Calculated properties

Compound & Space group & Method & Remark & Result \\
\hline
rhombohedral Ga1 In3 Lu1 N5 & R3m & DFT-PBEsol & doubtful: the gap is so narrow that the bands may be inverted & electron effective mass 0.07 m0 \\
monoclinic Ca1 Pb1 Sr2 Te4 & P2/m & DFT-r2SCAN & - & E_form -1.6 eV per atom \\